Computed values

Q: What does RPBE ΔSCF on r²SCAN+rVV10 geometries give for a surface Ni atom (bonded to 4 Si, and to C and Al of the adsorbate; 0.3 Å above the adsorbate-free surface's top heavy atom) beside intact adsorbed AlMe2(OiPr) on NiSi(010) (clean surface, Pnma indexing, b = shortest axis) (adsorbate coverage of 0.44 per nm²) (remark: its lab check passed, but had no case like this; the thin slab distorts; the surface is metastable, as it has a lower form; its calibration, in a metal, may not carry over; at best metastable, as a reacted form is lower)?
A: The binding energy of the Ni 2p3/2 photoemission line (zero at the Fermi level, calibrated using one measured line) is 852.87 eV.

Task: estimate the PBEsol ΔSCF on r²SCAN+rVV10 geometries result for a surface Ni atom (bonded to 6 Al and 4 Ni, and to C of the adsorbate; level with the adsorbate-free surface's top heavy atom) beside adsorbed MgCp2 (with a ligand detached from its metal) on bare (110) face of NiAl (adsorbate coverage of 1.08 per nm²) (remark: its lab check passed, but had no case like this; partly dissociated, with a bond stretched by over 18%).
Answer: binding energy of the Ni 2p3/2 photoemission line (zero at the Fermi level, calibrated using one measured line) 852.73 eV and XPS chemical shift of Ni 2p3/2 from the substrate component -0.14 eV